DFT results

formula; symmetry; case; theory; workfunction [eV]
HfTaNi; P4/mbm; (332) surface, no spin; r2SCAN; 4.12
Sc3C4; P4/mmm; (111) surface; r2SCAN; 3.32
cubic Au₃Ge₅P₆; I4̄3m; (110) face; r²SCAN+rVV10; 5.22
cubic LaPd₄Au; F4̄3m; (100) face; r2SCAN; 4.54
cubic nickel monosulfide; Fm3̄m; (331) face, spin polarisation off; r2SCAN; 4.90
tetragonal TiAl₇; P4/mmm; (112) face; r2SCAN; 4.22
orthorhombic Ir₄Ga₅P; Pna2₁; (120) face; PBEsol; 4.53
hexagonal BaPt₃Ge₂; P6/mmm; (101̄1) face; r2SCAN; 3.36